crystal	symmetry	case	theory	remark	result
BeHg₂Te₃	P1	point defect Ag_Hg (site 2 of 4), 1 out of 8	hybrid DFT (HSE06)	-	computed widest gap in the density of states around E_F 0.784 eV; computed electronic gap between occupied and empty levels 0.000 eV
YLuCl5F	I4mm	-	DFT (r2SCAN)	doubtful: the cell and its end members may not have kept one structure	YLuF₆–YLuCl₆ mixing energy (Fm-3m endmembers as reference) 13.79 meV atom⁻¹
Y₃PdAl₃Si₂	-	thin (10-10)-oriented layer, thickness ≈ 12 Å, indices referred to the ordered cell, Gd substituted for the outermost Y	hybrid DFT (HSE06)	-	computed band gap E_g 0.00 eV
MgV₂Rh₃	P4/mmm	(110) surface plane, 8.0 Å thin film	DFT (r2SCAN)	-	average nearest-neighbor distance ⟨d_NN⟩ 2.512 Å; film thickness measured between the outermost atomic centers 6.810 Å; minimum nearest-neighbour distance 2.425 Å